Calculated properties

Task: estimate the scalar-relativistic LDA result for a single gas-phase pair of neutral H and Y atoms (lowest electronic state found, relative to the separate atoms) (remark: not checked against measurements).
Answer: potential energy of interaction with the atoms 0.05 Å apart 7492.9 eV, potential energy of interaction with the atoms 0.07 Å apart 4695.0 eV, potential energy of interaction with the atoms 0.1 Å apart 2756.1 eV, potential energy of interaction with the atoms 0.125 Å apart 1919.2 eV, potential energy of interaction with the atoms 0.15 Å apart 1395.4 eV and potential energy of interaction with the atoms 0.2 Å apart 807.8 eV

Task: estimate the optB88-vdW//rev-vdW-DF2 result for the reaction Rh(Me-amd)(CO)2* → Rh(CH3NC(CH2)NCH3)(CO)2* + H* on Si-terminated MnP-type RhSi(011) (axes b < a < c) (Me-amd: N,N'-dimethylacetamidinate) (remark: the same calculation in rev-vdW-DF2 missed its lab check).
Answer: activation energy (Ea) relative to the adsorbed reactant state 1.14 eV and ETS − E(gas-phase reactant) -2.47 eV

Q: What does PBE0-D3(BJ)//ωB97X-D3(BJ) give for the gas-phase dissociative ionization e⁻ + tBuF → CH3CF(CH2)CH3⁺ (rearranged) + H + 2 e⁻ (parent molecule: tert-butyl fluoride)?
A: The thermochemical reaction threshold ΔE(0 K) is 11.10 eV.

Q: What does PBE0-D3(BJ)/SMD//B3LYP-D4 with no outer waters give for the aqueous conversion of [Fe(C3H4N2)(OH)(H2O)4]⁺ (octahedral, quintet, ligand bound by 1 ring N, protonated at ring N) to [Fe(C3H4N2)(OH)(H2O)3]⁺ (trigonal bipyramidal, quintet, ligand bound by 1 ring N, protonated at ring N) (balanced by liquid water; ligand, in any protonation state: imidazole) (remark: not checked against measurements)?
A: The standard ΔG at 25 °C is -11.3 kJ mol⁻¹.